- Fe5Ni4 in I4/mmm: r²SCAN bulk modulus B_0 192 GPa
- TiTaSe in P4/nmm: GGA-PBEsol ρ 9.52 g/cm^3, formation energy ΔE_cp relative to the most competing phases 48 meV per atom, D(E_F) 0.55 per eV per atom
- Tl2Ti2O5 in C2/m: Boltzmann equation in r²SCAN mean relative phonon linewidth at 300 K (r2SCAN) 10.1 %
- ZrTaN in P4/nmm: Eliashberg theory (on r²SCAN's linear response, with PBEsol's spin-orbit correction) clean-limit coherence length (r2SCAN, with any SOC correction) 233 nm, product λ⟨ω²⟩ of EPC constant and mean square phonon frequency in r2SCAN, with any SOC correction 578 meV², logarithmic moment ω_log of the Eliashberg spectral function at the r2SCAN level, after any spin-orbit correction 22.6 meV
- gadolinium scandium gallium garnet (Gd3Sc2Ga3O12): r²SCAN (remark: the magnetic order is undecided) net magnetization 0.00 Bohr magnetons per atom
- PbBrCl in Pnma: AMSET without the carriers' screening of phonons (r²SCAN's bands fitted to HSE06's, with spin-orbit coupling) μ_h (AMSET, 900 K) 0.0 cm²/Vs, maximum p-type power factor at 900 K from AMSET 1.4 μW/(cm K²), p-type Seebeck coefficient S (10¹⁹ cm⁻³, 900 K, AMSET) 572 uV/K, ZT_max (p-type, T = 900 K, κ_ph assumed) 0.13, hole mobility μ_h at 900 K along the second-highest-mobility axis (AMSET) 0.0 cm²/Vs, Fröhlich scattering rate for holes in the pristine material at 900 K 1681.0 per ps
- Al4SnSb2Se in I-42m, (102) surface: r²SCAN+rVV10 ionisation energy 5.05 eV
- VGe2 in P6_222: r²SCAN width of the hyperbolic energy window 0.00 eV, chroma C* 3, L* 77, a* value 2, CIELAB yellow-blue coordinate b* 3, minimum plasma frequency over polarization directions 2.65 eV